Compound & Case & Functional & Remark & Result \\
\hline
amorphous SiO$_2$ with 4.1 OH/nm² & reaction [C2H2N3]* + MoO2Cl2 → Cl* + [C2H2N3]MoO2Cl at a full inhibitor layer of 1,2,4-triazole (bound by triazole + OH* → C2H2N3* + H2O; 3.4 per nm²), 1.45 nm² slab cell, gas phase at 10 Pa & transition-state theory on r2SCAN+rVV10 & not checked against measurements; from a constrained structure, not a true saddle; one patch of a glass that a learned potential made; the slab has a lower form; with estimated vibrations & log₁₀ of the net reaction rate per surface site (s⁻¹) at 250 °C, side reactions ignored -8.3; log₁₀ of the net reaction rate per surface site (s⁻¹) at 400 °C, side reactions ignored -6.5; log₁₀ of the net reaction rate per surface site (s⁻¹) at 550 °C, side reactions ignored -5.3 \\
amorphous Si$_3$N$_4$ surface with 4.3 NH$_2$ nm⁻² and 4.3 NH nm⁻² & reaction [C5H7O2]* + Ru(cymene)(chd) → [C5H7O2]Ru(cymene)* + chd (Ru(cymene)(chd) = (1,3-cyclohexadiene)(p-cymene)ruthenium) at a full inhibitor layer of acetylacetone (enol) (bound by Hacac + NH2* → C5H7O2* + NH3; 3.4 per nm²), less one molecule per cell,, 1.16 nm² slab cell, gas phase at 10 Pa & transition-state theory on r2SCAN+rVV10 & not checked against measurements; a spectator ligand has slipped on or left its metal; crowded by its periodic images; from a constrained structure, not a true saddle; its edge-sharing tetrahedra may be unusually reactive; one patch of a glass that a learned potential made; the products lie above the transition state; the slab has a lower form; with estimated vibrations & log₁₀ of the net reaction rate per surface site (s⁻¹) at 150 °C, side reactions ignored -25.1; log₁₀ of the net reaction rate per surface site (s⁻¹) at 250 °C, side reactions ignored -20.3; log₁₀ of the net reaction rate per surface site (s⁻¹) at 350 °C, side reactions ignored -17.1 \\
amorphous Ta2O5 with 4.7 OH per nm² & reaction C3H9Si* + H2 → C3H10Si + H* at a full inhibitor layer of (dimethylamino)trimethylsilane (bound by SiMe3(NMe2) + H* → SiC3H9* + C2H7N; 3.9 per nm²), 1.27 nm² cell, gas at 10 Pa & transition-state theory on HSE06-D3(BJ)//r2SCAN+rVV10 & r2SCAN+rVV10 missed its lab check on layers' densities and losses; one patch of a glass that a learned potential made; the loss may only thin the layer; the slab has a lower form; with estimated vibrations & log₁₀ of the net reaction rate per surface site (s⁻¹) at 150 °C, side reactions ignored -25.1; log₁₀ of the net reaction rate per surface site (s⁻¹) at 250 °C, side reactions ignored -19.8; log₁₀ of the net reaction rate per surface site (s⁻¹) at 350 °C, side reactions ignored -16.3; log₁₀ of the net reaction rate per surface site (s⁻¹) at 450 °C, side reactions ignored -13.7 \\
clean (100) surface of TiN & reaction [C6H13S]* + Ru(EtCp)2 → EtCp* + [C6H13S]Ru(EtCp) (Ru(EtCp)2 = bis(ethylcyclopentadienyl)ruthenium) at a full inhibitor layer of hexanethiol (bound by HexSH → C6H13S* + ½ H2; 5.6 per nm²), 1.78 nm² slab cell, gas phase at 10 Pa & transition-state theory on rev-vdW-DF2//r2SCAN+rVV10 & not checked against measurements; a surface atom is drawn up, over an unknown barrier; from a constrained structure, not a true saddle; its electronic state is in doubt; the final products' energy is unknown; with estimated vibrations & log₁₀ of the net reaction rate per surface site (s⁻¹) at 150 °C, side reactions ignored -126.3; log₁₀ of the net reaction rate per surface site (s⁻¹) at 250 °C, side reactions ignored -102.4; log₁₀ of the net reaction rate per surface site (s⁻¹) at 350 °C, side reactions ignored -86.1 \\
Si(100)-(2×1) with two H per dimer, one on each dimer atom & reaction Si-H* + GeH4 → Si-GeH3* + H2, 1.18 nm² slab cell, gas phase at 10 Pa & transition-state theory on ωB97M-V//r2SCAN+rVV10 & r2SCAN+rVV10 missed its lab check on sticking probabilities; a lower path may exist; an upper limit; with estimated vibrations & log₁₀ of the net reaction rate per surface site (s⁻¹) at 150 °C, side reactions ignored -28.0; log₁₀ of the net reaction rate per surface site (s⁻¹) at 250 °C, side reactions ignored -22.2; log₁₀ of the net reaction rate per surface site (s⁻¹) at 350 °C, side reactions ignored -18.2; log₁₀ of the net reaction rate per surface site (s⁻¹) at 450 °C, side reactions ignored -15.4 \\
amorphous Al2O3 with 7.2 OH per nm² & reaction [C2H5S]* + MoCl5 → Cl* + [C2H5S]MoCl4 at a full inhibitor layer of ethanethiol (bound by EtSH + OH* → C2H5S* + H2O; 4.5 per nm²), less one molecule per cell,, 1.11 nm² cell, gas at 10 Pa & transition-state theory on rev-vdW-DF2//r2SCAN+rVV10 & not checked against measurements; from a constrained structure, not a true saddle; one patch of a glass that a learned potential made; the slab has a lower form; with estimated vibrations & log₁₀ of the net reaction rate per surface site (s⁻¹) at 250 °C, side reactions ignored 2.7; log₁₀ of the net reaction rate per surface site (s⁻¹) at 400 °C, side reactions ignored 1.8; log₁₀ of the net reaction rate per surface site (s⁻¹) at 550 °C, side reactions ignored 1.2 \\
clean W(110) & reaction Hf(NEtMe)4 → C12H31HfN4* + H* (by C-H scission; Hf(NEtMe)4 = tetrakis(ethylmethylamido)hafnium) at a full inhibitor layer of trimethoxy(propyl)silane (bound by Si(nPr)(OMe)3 → SiC5H13O2* + CH2O* + ½ H2; 2.0 per nm²), less one molecule per cell,, 1.48 nm² slab cell, gas phase at 10 Pa & transition-state theory on rev-vdW-DF2//r2SCAN+rVV10 & not checked against measurements; an unconfirmed saddle; assumes that the H is carried off; the reference layer relaxed to a lower form; with estimated vibrations & log₁₀ of the net reaction rate per surface site (s⁻¹) at 150 °C, side reactions ignored 1.0; log₁₀ of the net reaction rate per surface site (s⁻¹) at 250 °C, side reactions ignored -0.6; log₁₀ of the net reaction rate per surface site (s⁻¹) at 350 °C, side reactions ignored -1.6 \\
Mo(110), with half a layer of O in threefold hollows (2×1) & reaction Hf(NMe2)4 → HfC6H18N3* + C2H6N* (Hf(NMe2)4 = tetrakis(dimethylamido)hafnium), 1.12 nm² cell, gas at 10 Pa & transition-state theory on optB88-vdW//r2SCAN+rVV10 & r2SCAN+rVV10 missed its lab check on sticking probabilities; no saddle was found; the adsorbed molecule has a nearly broken bond; the product can fall back, so it assumes a further step that takes 1 s & log₁₀ of the net reaction rate per surface site (s⁻¹) at 150 °C, side reactions ignored 4.1; log₁₀ of the net reaction rate per surface site (s⁻¹) at 250 °C, side reactions ignored 4.1; log₁₀ of the net reaction rate per surface site (s⁻¹) at 350 °C, side reactions ignored 3.6; log₁₀ of the net reaction rate per surface site (s⁻¹) at 450 °C, side reactions ignored 0.5 \\